TM gives a (001)-oriented surface of FePSe (P21/c) (film thickness 7.9 Å) a workfunction of 4.89 eV.
vdW-DF-cx predicts that a (11-20)-oriented surface of Co2NiCu3 (P3m1) (film thickness 7.4 Å) has a calculated bandgap energy of 0.00 eV.
SCAN+rVV10 predicts that La5ZrZn6Sn6 (P3) (far pair) has a near-Fermi-level density of states (DOS, window half-width ≈ 0.4 eV) of 0.346 states/eV per atom.
HSE06 predicts that W7MoN8 (P2) has a near-Fermi-level density of states (DOS, window half-width ≈ 0.4 eV) of 0.423 states/eV per atom.
PBE0 gives an I_Br center in Tl2ZrCl4Br2 (C2/m) (1 out of 8) a calculated width of the largest electronic gap close to EF of 4.559 eV and a calculated HOMO-LUMO energy gap ΔEHL of 4.559 eV.
HSE06 gives a (10-10)-oriented surface of InGa3Al2N6 (P31m) (film thickness 14.5 Å) a specific surface energy of 2.08 J/m2.
r²SCAN+rVV10 gives a (110)-oriented surface of VNi2Zn (P4/mmm) (film thickness 5.4 Å) a near-Fermi-level density of states (DOS, window half-width ≈ 0.2 eV) of 0.782 states/eV per atom.
GGA-PBEsol gives a (100)-oriented surface of Zr2Al3 (Fdd2) (film thickness 7.2 Å) a calculated bandgap energy of 0.00 eV.
r²SCAN predicts that a Tl_Pb^{×} center in Tl2PbHfSe4 (C2/c) (calculated in a cell of 32 atoms) has a mean radial shift ⟨Δr⟩ of the defect's first neighbours (negative if inward) of 0.025 Å and a maximum change in position of a host atom of 0.049 Å.
mBEEF gives a (100)-oriented surface of BaHAt (P4/nmm) (film thickness 11.8 Å) a valence band maximum below the vacuum level of 4.97 eV.
PBEsol+D3(BJ) gives B5P2AsSb2 (C2) a calculated width of the largest electronic gap close to EF of 1.061 eV and a calculated HOMO-LUMO energy gap ΔEHL of 1.061 eV.
GGA-PBEsol predicts that a (101)-oriented surface of Ti4GeSi (P4/mcc) (film thickness 3.9 Å) has a near-Fermi-level density of states (DOS, window half-width ≈ 0.2 eV) of 1.499 states/eV per atom.